| Formula | Symmetry | System | Functional | Fermi contact hyperfine coupling a_iso of ¹⁷O [MHz] | Anisotropic part b of the ¹⁷O hyperfine interaction (A∥ = a_iso + 2b) [MHz] | eQV_zz/h at the ¹⁷O nucleus [MHz] | Nuclear quadrupole coupling asymmetry η | Spin density integrated over the atom's Voronoi cell [electrons] | N_s↑ − N_s↓ in the atom's PAW sphere [electrons] |
|---|---|---|---|---|---|---|---|---|---|
| rutile SnO2 | P42/mnm | Cd on Sn's site, charge +1, spin 3/2, about C1 symmetry, nucleus: O with 2 Sn at 2.02 to 2.06 Å and 1 Cd at 2.14 Å, 2.76 Å from the atom with the most spin | HSE06 | -11.9 | -11.2 | 8.28 | 0.22 | 0.205 | 0.006 |